ordered MoS$_{1.5}$Se$_{0.5}$ (space group Cm, #8), two-dimensional crystal, 2 layers by LDA (remark: doubtful) -> electron affinity 4.84 eV
Ge2SSe, sheet by GGA-PBE -> electron affinity 3.36 eV
HgZnS2 (space group P3m1), (11-20) surface, 7.9 Å film by GGA-PBEsol -> electron affinity 4.37 eV
CdSiCS(11$\bar{2}$0) surface (space group P3m1, #156), 10.0 Å film by AM05 -> electron affinity 3.73 eV
PbZrS3 (space group Pnma), (010) surface, 7.4 Å film by GGA-PBEsol -> electron affinity 4.37 eV
Janus SnSSe (space group P3m1), sheet, 3 layers by r2SCAN+D3(BJ) (remark: doubtful) -> electron affinity 5.73 eV
SnSiO4 (space group P-421m), (100) surface, 6.7 Å film by HSE06@PBE -> electron affinity 5.39 eV
Ge$_2$Si(1 0 0) surface (space group Pmn2$_1$, #31), 5.9 Å film, hydrogen-capped by LDA -> electron affinity 3.37 eV
t-tellurium(0001) surface, 6.0 Å film by PBE+D3(BJ) -> electron affinity 5.23 eV [experiment: Te (P3121): electron affinity = 4.44 eV (298 K)]
Mg4PBr5 (space group P-62m), (10-10) surface, 6.8 Å film by GGA-PBE -> electron affinity 3.30 eV
ordered In$_{0.5}$Al$_{0.5}$N(1 0 0) surface (space group Pna2$_1$, #33), 14.3 Å film by LDA -> electron affinity 4.44 eV
ordered Mg$_{0.5}$Zn$_{0.5}$O(11$\bar{2}$0) surface (space group R$\bar{3}$m, #166), 6.0 Å film by GGA-PBEsol -> electron affinity 3.81 eV
ZnSe (zinc selenide), slab cut parallel to the (11$\bar{2}$0) plane, about 8 Å thick, with Te for the outermost Se by GGA-PBE -> electron affinity 3.42 eV
CuCl (copper(I) chloride) (space group P4$_2$/ncm, #138), two-dimensional crystal, 2 layers by PBE+D3(BJ) -> electron affinity 3.42 eV
Sn$_3$V$_2$O$_8$ (space group C2, #5), two-dimensional crystal, 3 layers by rev-vdW-DF2 -> electron affinity 3.73 eV
NbS2I2, Te substituting for I in a sheet, 8.33% Te by HSE06@PBE -> electron affinity 4.79 eV
CuGaS2 (space group P3m1), (11-20) surface, 7.5 Å film by LDA -> electron affinity 4.31 eV
BP (boron phosphide) (space group P$\bar{6}$m2, #187), two-dimensional crystal, 3 layers by LDA -> electron affinity 4.77 eV
rock-salt BaS (space group Fm-3m), (001) surface, 12.9 Å film by r²SCAN -> electron affinity 1.90 eV [experiment: BaS (cubic, Fm-3m): electron affinity = 0.84 eV (800 K)]
MgSnBr$_6$, two-dimensional crystal by LAK -> electron affinity 5.00 eV
GaAlS3 (space group C2/m), (100) surface, 22.7 Å film by HSE06@PBE -> electron affinity 4.33 eV
GaAlNAs(11$\bar{2}$0) surface (space group P3m1, #156), 5.4 Å film by r²SCAN -> electron affinity 4.45 eV
baddeleyite-type hafnium oxide(0 1 0) surface, 7.7 Å film by LDA -> electron affinity 1.62 eV [experiment: HfO2 (phase not stated): electron affinity = 2.7 eV]
monoclinic sodium hydroxide(0 1 0) surface, 8.4 Å film by HSE06@PBE -> electron affinity 1.38 eV
SnGeSSe (space group R3m), (11-20) surface, 8.0 Å film by r²SCAN -> electron affinity 3.84 eV
VNbO$_4$(1 0 0) surface (space group Imm2, #44), 3.9 Å film by GGA-PBEsol -> electron affinity 4.00 eV
HfSiO$_4$ (hafnium silicate) (space group I4$_1$/amd, #141), (1 1 0) slab, 9.4 Å film by HSE06@PBE -> electron affinity 3.04 eV
YBiI$_6$ (space group R3, #146), two-dimensional crystal, 2 layers by PBE+D3(BJ) -> electron affinity 3.47 eV
CdBiS$_2$Cl(0 0 1) surface (space group Pnma, #62), 18.8 Å film by HSE06@PBE -> electron affinity 3.77 eV
Al2AsSb (space group R3m), (11-20) surface, 6.3 Å film by GGA-PBE -> electron affinity 5.02 eV
AlGaN2 (space group P-4m2), (100) surface, 14.1 Å film by r2SCAN+D3(BJ) -> electron affinity 3.25 eV
CoAlO$_3$(11$\bar{2}$0) surface (space group R$\bar{3}$, #148), 9.6 Å film by PBE+U -> electron affinity 5.57 eV